First-principles data

At the DFT (r2SCAN) level, monoclinic Hf₂CrN₃ (space group C2/m, #12) (ordered C2/m structure) (remark: doubtful: it includes the strain energy of another functional's geometry) shows an energy difference ΔE with respect to the C2/c ordered configuration of 44.61 meV/atom.